Calculated properties

r2SCAN meta-GGA run on TiTaGaC (No. 187) finished: Ti 3d PDOS at E_F (states/eV/Ti atom) = 0.62, Ta 5d PDOS at E_F (states/eV/Ta atom) = 0.36, Ga 4s PDOS at E_F (states/eV/Ga atom) = 0.008, Ga 4p PDOS at E_F (states/eV/Ga atom) = 0.12, C 2p PDOS at E_F (states/eV/C atom) = 0.028
r2SCAN meta-GGA run on Ba₂Ag₃InSn₄ (No. 115) finished: Ba 5d PDOS at E_F (states/eV/Ba atom) = 0.42, Ag 4d PDOS at E_F (states/eV/Ag atom) = 0.088, In 5s PDOS at E_F (states/eV/In atom) = 0.076, In 5p PDOS at E_F (states/eV/In atom) = 0.16, Sn 5s PDOS at E_F (states/eV/Sn atom) = 0.046, Sn 5p PDOS at E_F (states/eV/Sn atom) = 0.61
r2SCAN+rVV10 run on La₆PSe₂S₃ (No. 12) finished: La 5d PDOS at E_F (states/eV/La atom) = 0.71, La 4f PDOS at E_F (states/eV/La atom) = 0.16, P 3p PDOS at E_F (states/eV/P atom) = 0.098, Se 4p PDOS at E_F (states/eV/Se atom) = 0.064, S 3p PDOS at E_F (states/eV/S atom) = 0.053
r2SCAN meta-GGA run on Ca₂ZnGa₇ (No. 115) finished: Ca 3d PDOS at E_F (states/eV/Ca atom) = 0.18, Zn 3d PDOS at E_F (states/eV/Zn atom) = 0.010, Ga 4s PDOS at E_F (states/eV/Ga atom) = 0.038, Ga 4p PDOS at E_F (states/eV/Ga atom) = 0.18
r2SCAN meta-GGA run on HfPd₅Ge (No. 123) finished: Hf 5d PDOS at E_F (states/eV/Hf atom) = 0.12, Pd 4d PDOS at E_F (states/eV/Pd atom) = 0.11, Ge 4s PDOS at E_F (states/eV/Ge atom) = 0.067, Ge 4p PDOS at E_F (states/eV/Ge atom) = 0.35
r2SCAN meta-GGA run on type-II clathrate CsNa₂Ge₁₇ finished: Ge 4s PDOS at E_F (states/eV/Ge atom) = 0.099, Ge 4p PDOS at E_F (states/eV/Ge atom) = 0.21
r2SCAN meta-GGA run on La3Ni8Al (R3m) finished: La 5d PDOS at E_F (states/eV/La atom) = 0.41, La 4f PDOS at E_F (states/eV/La atom) = 0.057, Ni 3d PDOS at E_F (states/eV/Ni atom) = 0.50, Al 3p PDOS at E_F (states/eV/Al atom) = 0.52
r2SCAN meta-GGA run on CuNiTe3 (Cmc21) finished: Cu 3d PDOS at E_F (states/eV/Cu atom) = 0.17, Ni 3d PDOS at E_F (states/eV/Ni atom) = 0.60, Te 5s PDOS at E_F (states/eV/Te atom) = 0.025, Te 5p PDOS at E_F (states/eV/Te atom) = 0.48
r2SCAN+rVV10 run on PaSn4S7 (Cm) finished: Pa 6d PDOS at E_F (states/eV/Pa atom) = 0.18, Pa 5f PDOS at E_F (states/eV/Pa atom) = 0.61, Sn 5s PDOS at E_F (states/eV/Sn atom) = 0.33, Sn 5p PDOS at E_F (states/eV/Sn atom) = 0.12, S 3p PDOS at E_F (states/eV/S atom) = 0.28
r2SCAN meta-GGA run on Sc₄C₂SbS (No. 187) finished: Sc 3d PDOS at E_F (states/eV/Sc atom) = 0.22, C 2p PDOS at E_F (states/eV/C atom) = 0.011, Sb 5s PDOS at E_F (states/eV/Sb atom) = 0.012, Sb 5p PDOS at E_F (states/eV/Sb atom) = 0.29, S 3p PDOS at E_F (states/eV/S atom) = 0.009
r2SCAN meta-GGA run on Ca₂CuAu (No. 38) finished: Ca 3d PDOS at E_F (states/eV/Ca atom) = 0.51, Cu 3d PDOS at E_F (states/eV/Cu atom) = 0.059, Au 5d PDOS at E_F (states/eV/Au atom) = 0.046
r2SCAN meta-GGA run on Nb₂WPd (No. 65) finished: Nb 4d PDOS at E_F (states/eV/Nb atom) = 0.59, W 5d PDOS at E_F (states/eV/W atom) = 0.30, Pd 4d PDOS at E_F (states/eV/Pd atom) = 0.27